Compound & Space group & Case & Theory & γ_surf [J m-2] \\
\hline
Ti2GeTe2 & P-3c1 & (0001) facet & r2SCAN+D4 & 0.14 \\